Simulation summary

## Rb3CaPb2F9 in P-3m1
r2SCAN meta-GGA results
theoretical band gap E_g: 4.55 eV

## schneiderhöhnite (Fe4As5O13)
HSE06 hybrid DFT results
theoretical band gap E_g: 1.61 eV

## CaYAgTe3 in Cmcm
r2SCAN+rVV10 results
theoretical band gap E_g: 0.99 eV

## CeCoH6 in R-3m
HSE06 hybrid DFT results
theoretical band gap E_g: 2.35 eV

## C10H11ClO3 in Cc
HSE06 hybrid DFT results
theoretical band gap E_g: 5.05 eV

## Cs4TlNp3O12 in Im-3m
HSE06 hybrid DFT results
theoretical band gap E_g: 2.59 eV

## K3YPu2S6 in C2/m
r2SCAN+rVV10 results
theoretical band gap E_g: 0.90 eV

## elpasolite Cs2NaUCl6
HSE06 hybrid DFT results
theoretical band gap E_g: 3.05 eV

## FeP2O7 in P2_1
HSE06 hybrid DFT results
theoretical band gap E_g: 0.58 eV

## NaMg2RhH8 in P-3m1
HSE06 hybrid DFT results
theoretical band gap E_g: 2.76 eV

## PuRu2SiC in Cmcm
r2SCAN meta-GGA results
theoretical band gap E_g: 0.00 eV

## TaRu2Au in P4/mmm
r2SCAN meta-GGA results
theoretical band gap E_g: 0.00 eV